Simulation summary

HSE06-D3(BJ)//r2SCAN+rVV10 predicts that the reaction N-H* + Ge(OMe)4 → N-Ge(OMe)3* + MeOH (first ligand exchange) on (0001) surface of β-Si<sub>3</sub>N<sub>4</sub> covered with NH<sub>2</sub> (6.0 nm⁻²) and NH (6.0 nm⁻²) (computational cell spanning 1.50 nm^2) (remark: r2SCAN+rVV10 missed its lab check on barriers) has an intrinsic activation energy (adsorbed state to transition state) of 0.60 eV, an energy of the activated complex with the isolated reactants taken as zero of -0.18 eV, a reverse barrier from the adsorbed products of 0.60 eV and an overall activation energy (maximum energy increase from any state to any later state, including desorption) of 0.60 eV.
r2SCAN+rVV10 gives the reaction O-H* + O-AlMe(OiPr)* → (O)2Al(OiPr)* + CH4 (later ligand exchange; following O-H* + AlMe2(OiPr) → O-AlMe(OiPr)* + CH4; the grafted Al is bonded to one O and one OH of the surface) on hydroxylated α-cristobalite SiO<sub>2</sub>(101) (single silanols, 4.9 OH/nm²) (computational cell spanning 1.63 nm^2) (remark: this method missed its lab check on barriers) an activation energy E<sub>a</sub> of 0.80 eV and a reverse barrier from the adsorbed products of 1.49 eV.
rev-vdW-DF2//r2SCAN+rVV10 predicts that the reaction SiH4(g) + Cl* → SiH3* + HCl(g) (exchange with a surface group; the two bonds swap partners) at a surface Ge atom on Ge(110) surface covered with adsorbed chlorine (1.36 nm² simulation cell) (remark: not checked against measurements; includes the strain of a crowded layer) has a ΔE‡ (from the adsorbed state) of 2.38 eV, a ΔE‡ measured from the infinitely separated reactants of 2.11 eV and an overall activation energy, largest rise from any state to a later one, with desorption included of 2.38 eV.
HSE06-D3(BJ)//r2SCAN+rVV10 predicts that the reaction GeH3SiH3(g) → GeH3* + SiH3* (dissociative adsorption; GeH3 goes to the Si adatom and SiH3 to the Si rest atom) at an adatom and the nearest rest atom (bare Si and bare Si) on clean Si(111)-(2×2) with adatoms (1.54 nm² simulation cell) (remark: r2SCAN+rVV10 missed its lab check on barriers) has a ΔE‡ (from the adsorbed state) of 0.45 eV, a ΔE‡ measured from the infinitely separated reactants of -0.10 eV, a backward reaction barrier of 2.35 eV and an E<sub>a</sub>,overall (largest energy increase from any state to a later one) of 0.45 eV.